Simulation summary

[DFT-PBEsol] ilmenite-type MgSnO3 [R-3, No. 148] (remark: without LO-TO splitting): ω_max(Γ) = 615 cm^-1
[DFT-PBEsol] quartz (SiO2) [P3121, No. 152], (0001) plane strained biaxially by -3%, remaining dimensions unchanged: mean distance to the closest neighbouring atom = 1.619 Å, minimum distance from O to its nearest neighbors = 1.619 Å, d_max from O to its first coordination shell = 1.624 Å
[DFT-PBEsol] CoNiAl [F-43m, No. 216]: mean atomic volume = 13.3 A^3/atom
[DFT-PBEsol] NaAuBr2 [R-3m, No. 166]: E_f = -0.72 eV per atom
[DFT (LDA)] cinnabar (HgS) [P3221, No. 154], (0001) in-plane biaxial strain of -2%: effective mass of electrons = 0.70 m0; vs measured: unstrained HgS (sphalerite, F-43m): electron mass = 0.045 m_e
[DFT-r2SCAN] SrBa2F6 [P-3m1, No. 164], under +3.38% shear between [0001] and [11-20]: theoretical electronic band gap = 7.40 eV
[DFT (LDA)] CrFeCo3Cu3 [P-4m2]: N(E) within ~0.2 eV of EF = 1.093 states/eV per atom, spin polarisation in the vicinity of the Fermi level = -8.60 %, maximum site-projected spin moment = 2.681 μB
[DFT-PBEsol] Al4P3As [Amm2, No. 38]: E_f = -0.53 eV per atom
[DFT-PBE] YGa2AlN4 [Pm]: effective mass of electrons = 0.19 m0
[DFT-PBE] Mg2CdZnTe4 [Pm, No. 6], 62% unlike-species pairs, Pm ordering: mean atomic volume = 33.6 A^3/atom
[SevenNet-0 (machine-learned potential)] Ba3ZrTi2O9 [P4/mmm], +3% biaxial strain in the (100) plane: mean atomic volume = 14.5 A^3/atom
[DFT-PBEsol] NiO2, 2D slab, biaxial in-plane strain ε = +3%: frequency of the lowest Γ-point optical mode (negative values denote imaginary frequencies) = 480.8 cm^-1
[MACE-MPA-0 (machine-learned potential)] MnGe3Te4 [Cmmm]: mean atomic volume = 26.6 A^3/atom
[PBE+D4] In4TeSe2S, 2D slab: effective mass of electrons = 0.20 m0
[GW (G₀W₀@PBE)] Sc2GaN3 [P-3m1, No. 164], (0001) in-plane biaxial strain of -2.25%: theoretical minimum direct band gap = 2.874 eV
[PET-OMat-S (machine-learned potential)] MgCo6Ge6 [P6/mmm, No. 191]: E_f = -0.22 eV per atom
[PBE+D3(BJ)] InAlPAs [Pmm2, No. 25]: mean atomic volume = 24.0 A^3/atom
[DFT-PBE] NbWS2Se2, sheet, +0.5% uniaxial strain along a shortest lattice vector (remark: doubtful): electron work function = 5.36 eV
[PBEsol+SOC] HfO2, 2D slab: conduction band minimum below the vacuum level = 3.24 eV
[DFT-r2SCAN] BaTiTe3 [P63/mmc, No. 194], (0001) in-plane biaxial strain of +2%: lattice constant a = 7.841 Å, cell parameter along the c axis = 6.301 Å, mass density = 5.622 g cm⁻³, mean distance to the closest neighbouring atom = 3.000 Å, minimum distance from Te to its nearest neighbors = 2.785 Å, d_max from Te to its first coordination shell = 2.785 Å
[DFT-PBEsol] MnCoPtNi [Pmm2, No. 25], (100) in-plane biaxial strain of +0.5%: net magnetization = 1.50 μ_B/atom
[DFT-PBEsol] Sr2RuSnO6 [I4/m, No. 87], under uniaxial strain of -0.8% in the [001] direction: mean strain normal to the load axis = 0.258 %
[PET-OMat-S (machine-learned potential)] Co3SeSi2S [R3m, No. 160]: frequency of the lowest Γ-point optical mode (negative values denote imaginary frequencies) = -71.62 cm^-1
[DFT (LDA)] Al3InN4 [Pm-3m], at 3 GPa (remark: doubtful): hole eff. mass (directional harmonic avg.) = 0.405 m0